Computed values

crystal, space group, case, functional, remark, result
tetragonal BeAg2TiSe4, I-4, pressure: 3 GPa, DFT-LDA, -, volume 21 Å³/atom
YRh2Ga3, P6/mmm, -, GGA-PBEsol, without LO-TO splitting, top optical phonon 290 cm-1